{"compound": "PmAgBi₂", "space_group": "P4/nmm", "method": "r2SCAN meta-GGA", "E_ads(O) − E_ads(OOH) (r²SCAN) [eV]": -2.73}